{"formula": "rhombohedral Al7As4Sb3", "sg": "R3, rhombohedral", "xc": "DFT-PBEsol", "formation energy [eV per atom]": -0.28}
{"formula": "Tl4CdHgSi2Se8", "sg": "P-42m", "xc": "evGW0@r2SCAN", "remark": "doubtful", "extinction coefficient at 589 nm": 0.013}
{"formula": "hexagonal columbium carbide", "sg": "P-6m2, hexagonal", "case": "-0.8% uniaxial strain along [0001]", "xc": "DFT-HSE06", "calculated band gap [eV]": 0.00, "expt.": "unstrained NbC (NaCl type, Fm-3m): band gap = 0 eV (a metal, no gap)"}
{"formula": "hexagonal Ir2Te", "sg": "P63/mmc, hexagonal", "case": "on the lattice of Pt2Te", "xc": "MS0", "density of states within about 0.2 eV of the Fermi level [states/eV per atom]": 1.172}
{"formula": "trigonal Ga2B2N3As", "sg": "P3m1, trigonal", "xc": "DFT-HSE06", "remark": "doubtful: it includes the strain energy of another functional's geometry", "formation energy [eV per atom]": -0.18}
{"formula": "cubic NbIrCu4", "sg": "F-43m, cubic", "xc": "DFT-PBEsol", "formation energy [eV per atom]": -0.14}
{"formula": "monoclinic La3Al15Hf5O37", "sg": "Cc, monoclinic", "xc": "DFT-PBEsol", "remark": "doubtful: the cell isn't fully relaxed", "elastic Debye temperature [K]": 513.7}
{"formula": "trigonal ordered HfSnS2.5Se1.5", "sg": "P3m1, trigonal", "xc": "PBE0-1/3", "calculated band gap [eV]": 2.52}
{"formula": "rhombohedral ordered Cs0.5Rb0.5BrF2", "sg": "R-3m, rhombohedral", "xc": "PET-MAD-S 1.6 (machine-learned potential)", "remark": "without LO-TO splitting", "highest zone-center phonon frequency [cm⁻¹]": 470}
{"formula": "trigonal GeSi5", "sg": "P-3m1, trigonal", "xc": "DFT-HSE06", "calculated smallest direct gap [eV]": 1.770}
{"formula": "rhombohedral ordered Zn0.4Mg0.6S0.8Se0.2", "sg": "R3m, rhombohedral", "xc": "WC", "remark": "doubtful: it includes the strain energy of another functional's geometry", "formation energy [eV per atom]": -1.11}
{"formula": "orthorhombic CaMn2C2", "sg": "Fddd, orthorhombic", "case": "spins alternating (010) planes", "xc": "optB88-vdW", "net magnetic moment [μB per atom]": 0.00}
{"formula": "H2TeNF5", "sg": "P21", "xc": "rev-vdW-DF2", "calculated smallest direct gap [eV]": 2.530}
{"formula": "rhombohedral Rh2Ag3", "sg": "R-3m, rhombohedral", "case": "at 4 GPa", "xc": "r2SCAN+rVV10", "density of states within about 0.2 eV of the Fermi level [states/eV per atom]": 0.870}
{"formula": "monoclinic FrNa2LiCu2P2", "sg": "C2/m, monoclinic", "xc": "DFT-PBEsol", "shortest distance from P to its first shell of neighbours [Å]": 2.223, "longest distance from P to its first shell of neighbours [Å]": 2.462}
{"formula": "triclinic P4SO7", "sg": "P-1, triclinic", "xc": "HSE06+D3", "calculated smallest direct gap [eV]": 5.559}